DFT results

RbLi₂AsSe₄ [I4̄2m, tetragonal] | r2SCAN+rVV10 shifted to the HSE06 gap | calculated E_onset − E_g 0.82 eV | direct optical absorption onset E_onset at 10 μm⁻¹ 3.23 eV | direct-transition absorption coefficient α(589 nm) 0.051 per μm | ideal PCE at 0.5 μm absorber thickness (direct transitions only) 8.3 %
RbGe2VCl8 [P-1] | r2SCAN+U+rVV10 shifted to the HSE06 gap | calculated E_onset − E_g 0.22 eV | direct optical absorption onset E_onset at 10 μm⁻¹ 4.18 eV | direct-transition absorption coefficient α(589 nm) 0.00 per μm | ideal PCE at 0.5 μm absorber thickness (direct transitions only) 9.2 %
LiTb₂FeO₆ [R3̄, rhombohedral] | r2SCAN+U shifted to the HSE06 gap (remark: 4f levels left out) | calculated E_onset − E_g 0.12 eV | direct optical absorption onset E_onset at 10 μm⁻¹ 2.94 eV | direct-transition absorption coefficient α(589 nm) 0.00 per μm | ideal PCE at 0.5 μm absorber thickness (direct transitions only) 8.3 %
Pr₄O₄Se₃ [Amm2, orthorhombic] | r2SCAN shifted to the HSE06 gap (remark: 4f levels left out) | calculated E_onset − E_g 0.16 eV | direct optical absorption onset E_onset at 10 μm⁻¹ 2.49 eV | direct-transition absorption coefficient α(589 nm) 0.00 per μm | ideal PCE at 0.5 μm absorber thickness (direct transitions only) 13.8 %